According to DFT-PBE, a sheet of SnGeRhVSe6 has a ΔEf of -0.4 eV per atom.

According to DFT-PBEsol, O₄RuTa [No. 47] has an electronic density of states near the Fermi level (within about 0.4 eV) of 0.587 states/eV per atom.

According to r²SCAN+D3(BJ), In₂NP [No. 187] has an atomic volume of 21 Å3/atom.

According to DFT-PBE, CaHgSTe [No. 123] (at 1.5 GPa) has a Fermi velocity averaged over the Fermi surface of 9.325 10⁵ m/s.